Computed values

| Compound | System | Theory | Remark | Reaction threshold energy from thermochemistry at 0 K [eV] |
|---|---|---|---|---|
| gas-phase dissociative ionization e⁻ + YCl3(OMe2) → YCl3 + Me2O⁺ + 2 e⁻ | - | PBE0-D3(BJ)//ωB97X-D3(BJ) | not checked against measurements | 10.96 |
| process e⁻ + C3H6 → C2H3 + CH3⁻ (dissociative attachment, gas phase) | parent molecule: propene | B2GP-PLYP-D3(BJ)//ωB97X-D3(BJ) | not checked against measurements | 4.29 |
| dissociative attachment process e + MoBr(CO)2 → Br⁻ + Mo(CO)2 in the gas phase | - | CCSD(T)//ωB97X-D3(BJ) | not checked against measurements; a ground state's spin is unsure | 0.46 |
| gas-phase dissociative electron attachment e⁻ + C6HF5 → C6HF4⁻ (SMILES Fc1[c]cc(F)c(F)c1F) + F | parent molecule: pentafluorobenzene | B2GP-PLYP-D3(BJ)//ωB97X-D3(BJ) | not checked against measurements | 2.78 |